DFT results

Compound; Symmetry; System; Functional; Result
hexagonal Co; P6₃/mmc; cleavage along a (0001) plane doped with Te at Co sites, 4.78 Te atoms/nm² (1 per 4 primitive surface cells), charge-neutral supercell, cleaved between atomic layers 1.98 Å apart; GGA-PBEsol; "rigid decohesion energy at an opening of 0.25 Å 0.340 J m-2; rigid decohesion energy at an opening of 0.45 Å 0.854 J m-2; rigid decohesion energy at an opening of 0.49 Å 0.964 J m-2; rigid decohesion energy at an opening of 0.65 Å 1.399 J m-2; rigid decohesion energy at an opening of 0.9 Å 2.009 J m-2; rigid decohesion energy at an opening of 1.4 Å 2.874 J m-2"
Al; Fm-3m; cleavage on the (111) plane, cut between atomic planes 2.30 Å apart; r²SCAN; "rigid decohesion energy at an opening of 1.05 Å 1.123 J m-2; rigid decohesion energy at an opening of 1.4 Å 1.377 J m-2; rigid decohesion energy at an opening of 1.9 Å 1.600 J m-2; rigid decohesion energy at an opening of 2.6 Å 1.766 J m-2; rigid decohesion energy at an opening of 3.6 Å 1.858 J m-2; unrelaxed cleavage energy at full separation 1.888 J m-2"